First-principles data

DFT (PBEsol) run on ordered HgS0.5Se0.5 [#156], (11-20) facet, slab thickness = 8.5 Å finished: mean nearest-neighbour (NN) spacing = 2.516 angstrom, geometric slab thickness excluding atomic radii = 6.999 angstrom, closest atom–atom distance = 2.477 angstrom
PBE+D3(BJ) run on RhAsI [#156], sheet, 3 monolayers finished: mean nearest-neighbour (NN) spacing = 2.549 angstrom, thickness t measured between outermost atomic centres = 13.54 angstrom, avg. interlayer spacing = 5.359 angstrom
DFT (PBEsol) run on D022 tantalum trialuminide [#139], (100) facet, slab thickness = 7.7 Å finished: mean nearest-neighbour (NN) spacing = 2.693 angstrom, geometric slab thickness excluding atomic radii = 5.821 angstrom, closest atom–atom distance = 2.657 angstrom
PBE+D3(BJ) run on nickelous bromide [#166], sheet, 3 monolayers finished: mean nearest-neighbour (NN) spacing = 2.530 angstrom, thickness t measured between outermost atomic centres = 14.94 angstrom, avg. interlayer spacing = 6.059 angstrom
DFT (PBE) run on WC-type niobium(III) nitride, (11-20) facet, slab thickness = 5.9 Å finished: mean nearest-neighbour (NN) spacing = 2.119 angstrom, geometric slab thickness excluding atomic radii = 4.231 angstrom, closest atom–atom distance = 2.057 angstrom
DFT (PBE) run on molybdenum mononitride, (11-20) film, approximately 9 Å thick, with W on the outermost Mo sites finished: mean nearest-neighbour (NN) spacing = 2.122 angstrom, thickness t measured between outermost atomic centres = 7.079 angstrom, nearest-neighbour separation between a substitutional atom and the host film = 2.069 angstrom
PBE+D3(BJ) run on ordered PtSSe0.5Te0.5 [#156], sheet, 2 monolayers finished: mean nearest-neighbour (NN) spacing = 2.496 angstrom, thickness t measured between outermost atomic centres = 17.25 angstrom, avg. interlayer spacing = 9.637 angstrom
DFT (PBEsol) run on Cs3Rb3Cl3IBr2 [Cmm2], (010) surface, 8.7 Å film finished: mean nearest-neighbour (NN) spacing = 3.464 angstrom, geometric slab thickness excluding atomic radii = 5.999 angstrom, closest atom–atom distance = 3.349 angstrom
DFT (PBE) run on zinc silicon nitride [#160], (11-20) facet, slab thickness = 7.7 Å finished: mean nearest-neighbour (NN) spacing = 1.770 angstrom, geometric slab thickness excluding atomic radii = 6.911 angstrom, closest atom–atom distance = 1.642 angstrom
DFT (PBEsol) run on FeAlF5 [Immm], (100) surface, 7.2 Å film finished: mean nearest-neighbour (NN) spacing = 1.812 angstrom, geometric slab thickness excluding atomic radii = 5.768 angstrom, closest atom–atom distance = 1.717 angstrom
DFT (PBEsol) run on CoNiB2 [#31], (100) facet, slab thickness = 8.9 Å finished: mean nearest-neighbour (NN) spacing = 1.922 angstrom, geometric slab thickness excluding atomic radii = 7.380 angstrom, closest atom–atom distance = 1.773 angstrom
DFT (PBEsol) run on nickel(IV) oxide [#87], (110) facet, slab thickness = 13.3 Å finished: mean nearest-neighbour (NN) spacing = 1.844 angstrom, closest atom–atom distance = 1.802 angstrom
DFT (PBE) run on zinc-blende hafnium(IV) carbide, (110) facet, slab thickness = 8.9 Å finished: mean nearest-neighbour (NN) spacing = 2.127 angstrom, geometric slab thickness excluding atomic radii = 6.992 angstrom, closest atom–atom distance = 2.102 angstrom
DFT (PBEsol) run on Nb4CN2 [#119], (100) facet, slab thickness = 4.4 Å finished: mean nearest-neighbour (NN) spacing = 2.131 angstrom, geometric slab thickness excluding atomic radii = 2.578 angstrom, closest atom–atom distance = 2.076 angstrom
DFT (PBEsol) run on Ga2Al3NP4 [Cm], (010) surface, 3.7 Å film finished: mean nearest-neighbour (NN) spacing = 2.104 angstrom, geometric slab thickness excluding atomic radii = 2.902 angstrom, closest atom–atom distance = 1.800 angstrom
DFT-LDA run on ε-Au3In, (100) facet, slab thickness = 7.0 Å finished: mean nearest-neighbour (NN) spacing = 2.895 angstrom, geometric slab thickness excluding atomic radii = 4.981 angstrom, closest atom–atom distance = 2.869 angstrom
rev-vdW-DF2 run on CdI2-type FeBr2 [P-3m1], sheet, 2 layers finished: mean nearest-neighbour (NN) spacing = 2.602 angstrom, thickness t measured between outermost atomic centres = 9.245 angstrom, avg. interlayer spacing = 6.225 angstrom
DFT (PBE) run on TiW [#65], (010) facet, slab thickness = 6.8 Å finished: mean nearest-neighbour (NN) spacing = 2.700 angstrom, geometric slab thickness excluding atomic radii = 4.606 angstrom, closest atom–atom distance = 2.654 angstrom
DFT (PBEsol) run on TiGeSi [C2/c], (001) surface, 6.5 Å film finished: mean nearest-neighbour (NN) spacing = 2.574 angstrom, geometric slab thickness excluding atomic radii = 4.671 angstrom, closest atom–atom distance = 2.491 angstrom
PBE+D3(BJ) run on WSTe [#186], sheet, 2 monolayers finished: mean nearest-neighbour (NN) spacing = 2.523 angstrom, thickness t measured between outermost atomic centres = 9.878 angstrom, avg. interlayer spacing = 6.469 angstrom
DFT (PBE) run on thortveitite-type cadmium diarsenate [#12], (110) facet, slab thickness = 11.1 Å finished: mean nearest-neighbour (NN) spacing = 1.825 angstrom, geometric slab thickness excluding atomic radii = 10.18 angstrom, closest atom–atom distance = 1.710 angstrom
DFT (PBE) run on In3GaSb4 [Cm], (010) surface, 11.6 Å film finished: mean nearest-neighbour (NN) spacing = 2.776 angstrom, geometric slab thickness excluding atomic radii = 9.985 angstrom, closest atom–atom distance = 2.675 angstrom
DFT (r2SCAN) run on RuRh [#12], (001) facet, slab thickness = 8.2 Å finished: mean nearest-neighbour (NN) spacing = 2.587 angstrom, geometric slab thickness excluding atomic radii = 6.425 angstrom, closest atom–atom distance = 2.585 angstrom
DFT (PBEsol) run on ordered TiSi0.5Ge1.5 [#13], (001) facet, slab thickness = 4.3 Å finished: mean nearest-neighbour (NN) spacing = 2.543 angstrom, geometric slab thickness excluding atomic radii = 2.425 angstrom, closest atom–atom distance = 2.409 angstrom
DFT (PBE) run on Nb2W3 [#69], (010) facet, slab thickness = 6.8 Å finished: mean nearest-neighbour (NN) spacing = 2.749 angstrom, geometric slab thickness excluding atomic radii = 4.651 angstrom, closest atom–atom distance = 2.707 angstrom
DFT (PBE) run on NbWSi4 [C2/m], (100) surface, 16.1 Å film finished: mean nearest-neighbour (NN) spacing = 2.602 angstrom, geometric slab thickness excluding atomic radii = 14.47 angstrom, closest atom–atom distance = 2.540 angstrom
DFT (r2SCAN) run on Na2ThF6 [#189], (10-10) facet, slab thickness = 10.4 Å finished: mean nearest-neighbour (NN) spacing = 2.257 angstrom, geometric slab thickness excluding atomic radii = 8.761 angstrom, closest atom–atom distance = 2.206 angstrom
DFT (PBEsol) run on Ti2BC [#11], (100) facet, slab thickness = 13.1 Å finished: mean nearest-neighbour (NN) spacing = 2.002 angstrom, geometric slab thickness excluding atomic radii = 11.72 angstrom, closest atom–atom distance = 1.770 angstrom
DFT (PBEsol) run on Ag2InN2I [I-4m2], (100) surface, 4.3 Å film finished: mean nearest-neighbour (NN) spacing = 2.230 angstrom, geometric slab thickness excluding atomic radii = 3.225 angstrom, closest atom–atom distance = 2.016 angstrom
DFT (PBE) run on NiSi2 [Fm-3m], (110) surface, 17.3 Å film finished: mean nearest-neighbour (NN) spacing = 2.329 angstrom, geometric slab thickness excluding atomic radii = 15.44 angstrom, closest atom–atom distance = 2.274 angstrom
DFT (PBE) run on Pb3GeSn2 [#156], (11-20) facet, slab thickness = 9.5 Å finished: mean nearest-neighbour (NN) spacing = 2.863 angstrom, geometric slab thickness excluding atomic radii = 8.209 angstrom, closest atom–atom distance = 2.766 angstrom
DFT (PBEsol) run on ordered Ge0.5Si0.5O2 [#14], (010) facet, slab thickness = 8.6 Å finished: mean nearest-neighbour (NN) spacing = 1.766 angstrom, geometric slab thickness excluding atomic radii = 8.372 angstrom, closest atom–atom distance = 1.706 angstrom